Simulation summary

DFT (LDA) predicts that the point defect W$_{\mathrm{Sc}}$ in ScRhAu$_{2}$ [P4/mmm, #123] (1 out of 8) (remark: doubtful: it includes the strain energy of another functional's geometry) has a substitution energy of 4.95 eV. DFT-HSE06 predicts that the (100) facet of SrIr$_{2}$In$_{2}$ [I4/mmm, #139] (6.7 Å thick film) (remark: doubtful: it includes the strain energy of another functional's geometry) has a surface energy of 1.07 J m⁻². DFT-r2SCAN predicts that SrMg$_{5}$SeS$_{5}$ [P1, #1] has an enthalpy of formation of -1.71 eV atom⁻¹. DFT (LDA) gives the (100) facet of UCu$_{2}$Si$_{2}$ [I4/mmm, #139] (3.9 Å thick film) a mean density of states in a window of roughly ±0.2 eV centred on E$_{F}$ of 1.974 states/eV per atom and a degree of spin polarisation around E$_{F}$ of 76.09 %. rVV10 gives the point defect Va$_{\mathrm{Tl}}^{0}$ in TlGeF$_{2}$Br [P-1, #2] (30-atom host supercell, chemical potentials taken from the elemental phases) (remark: doubtful: this method may have relaxed the cell to another structure than the given one) an E$_{f}$ of 2.60 eV. DFT-r2SCAN gives the point defect Va$_{\mathrm{Ca}}^{0}$ in Ca$_{2}$MgCu$_{2}$ [P-3m1, #164] (30 atoms per supercell) a mean density of states in a window of roughly ±0.4 eV centred on E$_{F}$ of 0.607 states/eV per atom. DFT-PBEsol predicts that a neutral Sn vacancy in Ca6Sn2O [Fm-3m] (36-atom cell, from the pure elements) (remark: doubtful) has an E$_{f}$ of 3.73 eV. r2SCAN+rVV10+SOC gives the (11-20) facet of CsScS$_{2}$ [R3m, #160] (17.2 Å thick film) an E$_{vac}$ − E$_{CBM}$ of 2.02 eV. PET-MAD-S 1.6 (machine-learned potential) predicts that Sr$_{4}$GaBi [C2/c, #15] (remark: without LO-TO splitting) has a highest phonon wavenumber at q = 0 (without LO–TO splitting) of 135 cm^-1. DFT-PBEsol gives Ta$_{3}$Ag [Pm-3n, #223] an average volume per atom of 17.4 Å³/atom. optB88-vdW predicts that the (010) facet of NbCuSn [Pnma, #62] (7.8 Å thick film) (remark: doubtful: it includes the strain energy of another functional's geometry) has a surface energy of 1.76 J m⁻². PET-OMat-S (machine-learned potential) gives the (110) facet of MnAlSi [I4mm, #107] (6.4 Å thick film) a surface energy of 1.70 J m⁻². DFT-r2SCAN gives the (101) facet of VSn$_{2}$ [I4/mcm, #140] (10.3 Å thick film) a mean density of states in a window of roughly ±0.2 eV centred on E$_{F}$ of 0.645 states/eV per atom. r2SCAN+rVV10 predicts that the point defect Ga$_{\mathrm{Zn}}$ (14-fold site) in LaPd$_{4}$Zn$_{8}$ [C2/m, #12] (1 out of 16) has a substitution energy of -0.30 eV. EV93 predicts that Mg$_{2}$Pb$_{3}$S$_{3}$Se$_{2}$ [R-3m, #166] has an electron effective mass of 0.34 m0. DFT-r2SCAN predicts that Ti$_{2}$WRh [P4/mmm, #123] has an enthalpy of formation of -0.48 eV atom⁻¹. DFT-PBEsol gives the (010) facet of ordered RbAuSe$_{0.5}$Te$_{0.5}$ [Amm2, #38] (3.5 Å thick film) (remark: doubtful: the cells may differ in a second way, such as a distortion that only some of them made, so their differences needn't come from the stated change) a VBM depth below vacuum of 4.16 eV. PBEsol+D3 gives the point defect Pb$_{\mathrm{Si}}$ in HP-clinoenstatite MgSiO$_{3}$ (1 out of 8) a calculated largest eigenvalue gap in the neighborhood of the Fermi level of 2.451 eV and a calculated E$_{LUMO}$ − E$_{HOMO}$ of 2.451 eV. When undoped MgSiO3 (enstatite, Pbca) is measured, the band gap is 8.8 eV (300 K, normal-incidence specular reflectance). HSEsol gives an YMn2Ga4(101) slab [#139] (8.0 Å thick film) a calculated E$_{gap}$ of 0.00 eV. DFT-r2SCAN predicts that the point defect In$_{\mathrm{La}}^{0}$ (14-fold site) in La$_{9}$In$_{3}$C$_{2}$ [P-3m1, #164] (28 atoms per supercell) has an average outward displacement of the defect's nearest neighbors of 0.110 Å and a max. displacement of host atoms of 0.631 Å. HSE12+SOC predicts that the (001) facet of SrCa$_{2}$Te$_{3}$ [Immm, #71] (13.6 Å thick film) has a VBM depth below vacuum of 4.94 eV. DFT-HSE06 predicts that the (001) surface of Co6Cu [C2/m] (7.3 Å film) has a mean density of states in a window of roughly ±0.2 eV centred on E$_{F}$ of 0.231 states/eV per atom, a degree of spin polarisation around E$_{F}$ of 2.02 % and a largest local magnetic moment (spin contribution) of 2.189 μB. DFT-r2SCAN gives the point defect Va$_{\mathrm{Mg}}^{0}$ (site 1 of 3) in Mg$_{5}$Pt$_{6}$Al [Immm, #71] (24-atom host supercell, chemical potentials taken from the elemental phases) an E$_{f}$ of 2.23 eV. DFT-HSE06 gives the point defect He$_{\mathrm{i}}^{0}$ in stillwellite-type SrBPO$_{5}$ (24 atoms per supercell) a calculated largest eigenvalue gap in the neighborhood of the Fermi level of 7.855 eV and a calculated E$_{LUMO}$ − E$_{HOMO}$ of 7.855 eV.